Formula  System  Theory  Remark  Increase in s-electron count within the atomic sphere relative to the same atom without the defect
InGaZnO4 in the amorphous phase  Ga atom (with a share of the trapped electrons; neighbours O at 1.88, 1.93 and 1.97 Å; nearest metal Ga at 3.12 Å; 1.76 Å from the defect) at an O vacancy (charge 0; the missing O was bonded to 1 In and 3 Ga; nearest metals Ga at 1.8 Å, Ga at 2.3 Å, Ga at 2.3 Å, In at 2.4 Å and Ga at 3.6 Å)  DFT-r2SCAN  a learned potential made the glass; it may ionize in a larger cell  0.14